Relaxed structures from a DFT study of Al on Y's site next to F on O's site in Y2O3 (Ia-3)

They can include metastable forms, forms that only their symmetry keeps from distorting, and reference structures, such as a clean host or a free molecule. Many lattices were held, and may come from another functional. Learned potentials proposed many of the starting structures, and made any amorphous part.

A supercell with the defect (1 Al, 1 F, 47 O and 31 Y atoms, net moment 1 μB), relaxed in r2SCAN:
80
Lattice="0 10.6089 0 0 0 -10.6089 -10.6089 0 0" pbc="T T T"
Y -2.646 2.3 -10.602
Y -10.598 5.323 -10.596
Y -2.638 7.624 -10.605
O -6.837 1.367 -9.553
O -3.804 3.926 -9.569
O -1.479 9.249 -9.583
O -9.089 6.677 -9.537
O -1.028 1.488 -9.253
O -9.544 3.766 -9.273
O -6.339 9.111 -9.251
O -6.686 4.234 -9.151
O -4.243 6.797 -9.234
O -9.215 9.632 -9.159
O -3.947 1.039 -9.13
O -1.355 6.356 -9.107
Y -5.306 2.648 -8.304
Y -10.54 8.007 -8.252
Y -8.295 5.289 -7.954
Y -2.976 5.306 -7.957
Y -2.31 10.607 -7.962
Y -7.646 10.548 -7.904
Y -10.603 2.636 -7.612
Y -5.292 7.961 -7.617
O -9.197 1.098 -6.778
O -1.377 4.241 -6.781
O -6.704 6.375 -6.793
O -3.938 9.587 -6.776
O -4.262 3.806 -6.685
O -9.586 6.714 -6.679
O -1.121 9.093 -6.696
O -6.322 1.497 -6.64
O -3.811 6.68 -6.353
O -1.46 1.341 -6.346
O -9.1 3.915 -6.344
O -6.718 9.222 -6.327
Y -7.906 2.33 -5.351
Y -10.505 10.462 -5.387
Y -2.653 2.965 -5.307
Y -5.308 5.324 -5.305
Y -0.002 5.307 -5.294
Y -8.01 7.712 -5.339
Y -2.652 8.289 -5.291
Y -5.313 10.575 -5.278
O -6.803 3.926 -4.262
O -1.501 6.667 -4.251
O -3.864 1.371 -4.241
F -9.741 1.714 -4.15
O -1.049 3.781 -3.907
O -6.349 6.813 -3.937
O -4.249 9.12 -3.906
O -3.943 4.24 -3.807
O -9.229 6.431 -3.813
O -8.898 9.551 -3.844
O -1.337 9.559 -3.828
O -6.879 0.998 -3.691
Y -5.333 2.651 -2.982
Y -10.582 7.999 -2.927
Y -7.617 5.341 -2.672
Y -2.32 5.305 -2.652
Y -2.988 10.607 -2.656
Al -8.01 10.605 -2.62
Y -0.02 2.662 -2.299
Y -5.338 7.971 -2.32
O -6.826 9.667 -1.596
O -1.359 1.055 -1.511
O -8.911 1.175 -1.471
O -9.229 4.222 -1.518
O -3.947 6.367 -1.509
O -4.265 1.5 -1.382
O -6.349 3.834 -1.385
O -1.075 6.764 -1.386
O -9.711 8.909 -1.188
O -6.804 6.705 -1.059
O -1.467 3.908 -1.042
O -3.859 9.245 -1.044
Y -7.93 2.952 -0.051
Y -10.578 10.557 -0.064
Y -5.344 0.021 -0.004
Y -5.302 5.32 -0.001
Y -7.989 8.302 -0.006

A supercell with the defect (1 Al, 1 F, 47 O and 31 Y atoms, net moment 1 μB), relaxed in HSE06:
80
Lattice="0 10.6089 0 0 0 -10.6089 -10.6089 0 0" pbc="T T T"
Y -2.645 2.297 -10.601
Y -10.598 5.322 -10.593
Y -2.637 7.62 -10.604
O -6.833 1.37 -9.554
O -3.808 3.925 -9.567
O -1.478 9.246 -9.575
O -9.091 6.676 -9.536
O -9.543 3.768 -9.27
O -6.344 9.114 -9.252
O -1.033 1.487 -9.25
O -6.684 4.234 -9.153
O -4.242 6.793 -9.235
O -9.216 9.624 -9.165
O -3.946 1.04 -9.132
O -1.358 6.354 -9.11
Y -5.307 2.648 -8.306
Y -10.537 8.005 -8.249
Y -8.297 5.288 -7.954
Y -2.979 5.305 -7.956
Y -2.306 10.607 -7.962
Y -7.65 10.543 -7.904
Y -10.604 2.636 -7.608
Y -5.291 7.96 -7.616
O -9.199 1.098 -6.776
O -1.377 4.241 -6.777
O -6.701 6.374 -6.792
O -3.935 9.583 -6.775
O -4.259 3.805 -6.684
O -9.58 6.705 -6.679
O -1.117 9.096 -6.693
O -6.332 1.496 -6.642
O -3.814 6.68 -6.355
O -1.46 1.344 -6.349
O -9.101 3.915 -6.345
O -6.71 9.222 -6.331
Y -7.908 2.329 -5.353
Y -10.511 10.464 -5.39
Y -2.651 2.971 -5.305
Y -5.305 5.323 -5.304
Y 0 5.308 -5.293
Y -8.002 7.703 -5.346
Y -2.65 8.291 -5.291
Y -5.309 10.574 -5.285
O -6.798 3.925 -4.262
O -1.497 6.668 -4.251
O -3.868 1.372 -4.241
F -9.755 1.723 -4.155
O -1.05 3.787 -3.903
O -6.346 6.808 -3.936
O -4.249 9.123 -3.908
O -3.94 4.24 -3.808
O -9.225 6.434 -3.816
O -8.907 9.552 -3.847
O -1.34 9.557 -3.83
O -6.882 1.006 -3.693
Y -5.332 2.653 -2.983
Y -10.581 8 -2.928
Y -2.994 -0.001 -2.656
Y -7.613 5.341 -2.672
Y -2.314 5.308 -2.651
Al -8.016 10.606 -2.621
Y -0.024 2.666 -2.293
Y -5.336 7.969 -2.318
O -6.831 9.663 -1.596
O -1.361 1.056 -1.508
O -8.92 1.176 -1.47
O -9.227 4.222 -1.514
O -3.943 6.368 -1.506
O -4.263 1.497 -1.382
O -6.349 3.837 -1.386
O -1.075 6.76 -1.385
O -9.72 8.907 -1.185
O -6.799 6.706 -1.061
O -1.462 3.906 -1.041
O -3.863 9.244 -1.046
Y -10.584 10.548 -0.063
Y -5.346 0.022 -0.002
Y -7.924 2.961 -0.047
Y -5.299 5.321 -0.002
Y -7.995 8.303 -0.009

A supercell with the defect (1 Al, 1 F, 47 O and 31 Y atoms, net moment 1 μB), relaxed in PBEsol:
80
Lattice="0 10.6089 0 0 0 -10.6089 -10.6089 0 0" pbc="T T T"
Y -2.645 2.294 -10.602
Y -10.601 5.321 -10.594
Y -2.639 7.616 -10.604
O -6.825 1.371 -9.553
O -3.814 3.922 -9.567
O -1.47 9.243 -9.578
O -9.101 6.679 -9.537
O -9.542 3.776 -9.266
O -1.032 1.482 -9.249
O -6.688 4.232 -9.154
O -4.244 6.789 -9.232
O -6.342 9.119 -9.249
O -9.214 9.622 -9.163
O -3.943 1.04 -9.137
O -1.363 6.354 -9.114
Y -5.306 2.647 -8.31
Y -10.543 8.005 -8.261
Y -2.304 0 -7.963
Y -8.303 5.29 -7.954
Y -2.985 5.304 -7.957
Y -7.642 10.548 -7.908
Y -10.605 2.637 -7.605
Y -5.295 7.96 -7.612
O -9.2 1.095 -6.773
O -1.38 4.241 -6.774
O -6.706 6.376 -6.785
O -3.938 9.582 -6.773
O -4.26 3.809 -6.685
O -9.58 6.716 -6.681
O -1.117 9.103 -6.695
O -6.331 1.492 -6.643
O -1.459 1.346 -6.35
O -3.819 6.681 -6.356
O -9.107 3.916 -6.346
O -6.721 9.221 -6.333
Y -7.906 2.326 -5.353
Y -10.519 10.471 -5.383
Y -2.652 2.973 -5.305
Y -5.305 5.321 -5.303
Y -0.002 5.31 -5.296
Y -8 7.692 -5.343
Y -2.653 8.295 -5.292
Y -5.314 10.573 -5.28
O -6.794 3.923 -4.261
O -3.868 1.371 -4.241
O -1.494 6.67 -4.249
F -9.738 1.717 -4.144
O -1.05 3.792 -3.904
O -6.347 6.803 -3.934
O -4.248 9.124 -3.908
O -8.915 9.544 -3.864
O -3.938 4.237 -3.812
O -9.224 6.432 -3.82
O -1.343 9.554 -3.834
O -6.876 1.001 -3.697
Y -5.331 2.649 -2.986
Y -10.58 7.999 -2.936
Y -7.61 5.338 -2.671
Y -2.311 5.309 -2.652
Y -2.995 10.608 -2.656
Al -8.026 10.598 -2.614
Y -0.024 2.668 -2.291
Y -5.332 7.967 -2.315
O -6.818 9.655 -1.589
O -1.362 1.057 -1.503
O -8.924 1.187 -1.456
O -9.227 4.222 -1.508
O -3.941 6.367 -1.5
O -4.26 1.492 -1.384
O -6.352 3.837 -1.387
O -1.073 6.765 -1.385
O -9.694 8.925 -1.203
O -6.795 6.704 -1.061
O -1.462 3.908 -1.043
O -3.86 9.242 -1.048
Y -10.58 10.553 -0.062
Y -5.342 0.021 -0.004
Y -7.927 2.963 -0.045
Y -5.301 5.318 -0.002
Y -7.989 8.303 -0.005

A supercell with the defect (1 Al, 1 F, 47 O and 31 Y atoms, net moment 1 μB), relaxed in RPBE:
80
Lattice="0 10.6089 0 0 0 -10.6089 -10.6089 0 0" pbc="T T T"
Y -2.647 2.301 -10.602
Y -10.598 5.323 -10.593
Y -2.638 7.625 -10.602
O -6.844 1.362 -9.556
O -3.801 3.928 -9.573
O -1.479 9.253 -9.59
O -9.082 6.675 -9.543
O -1.023 1.497 -9.256
O -9.55 3.758 -9.276
O -6.333 9.104 -9.254
O -4.249 6.801 -9.236
O -9.216 9.635 -9.159
O -3.949 1.034 -9.124
O -6.685 4.236 -9.141
O -1.353 6.352 -9.099
Y -5.308 2.648 -8.303
Y -10.535 8.01 -8.253
Y -8.294 5.288 -7.953
Y -2.977 5.305 -7.957
Y -2.311 10.608 -7.964
Y -7.648 10.544 -7.902
Y -10.605 2.637 -7.612
Y -5.293 7.96 -7.617
O -9.2 1.095 -6.787
O -1.375 4.244 -6.787
O -6.703 6.37 -6.8
O -3.942 9.592 -6.784
O -4.267 3.797 -6.681
O -9.591 6.723 -6.675
O -1.118 9.083 -6.696
O -6.32 1.504 -6.636
O -1.467 1.336 -6.342
O -9.095 3.92 -6.338
O -3.807 6.677 -6.348
O -6.726 9.225 -6.323
Y -7.904 2.329 -5.35
Y -10.504 10.453 -5.398
Y -2.653 2.963 -5.307
Y -5.31 5.324 -5.304
Y -0.003 5.308 -5.293
Y -8.015 7.716 -5.339
Y -2.654 8.289 -5.291
Y -5.314 10.574 -5.275
O -6.81 3.93 -4.265
O -1.508 6.666 -4.255
O -3.854 1.368 -4.245
F -9.75 1.71 -4.145
O -1.048 3.779 -3.907
O -6.345 6.821 -3.94
O -4.251 9.112 -3.908
O -8.89 9.537 -3.872
O -3.945 4.244 -3.799
O -9.232 6.427 -3.807
O -1.333 9.566 -3.826
O -6.873 0.999 -3.688
Y -5.333 2.649 -2.981
Y -10.583 8 -2.93
Y -7.618 5.341 -2.672
Y -2.321 5.308 -2.651
Y -2.985 10.607 -2.656
Al -8.02 10.595 -2.615
Y -0.025 2.67 -2.294
Y -5.335 7.967 -2.32
O -6.811 9.659 -1.599
O -1.356 1.053 -1.517
O -8.907 1.186 -1.454
O -9.232 4.231 -1.523
O -3.947 6.362 -1.512
O -4.267 1.505 -1.379
O -6.347 3.824 -1.381
O -1.067 6.778 -1.382
O -9.689 8.931 -1.209
O -6.807 6.699 -1.054
O -1.474 3.914 -1.035
O -3.846 9.247 -1.04
Y -7.933 2.947 -0.052
Y -10.574 10.564 -0.066
Y -5.343 0.021 -0.005
Y -5.303 5.318 0
Y -7.984 8.301 -0.007
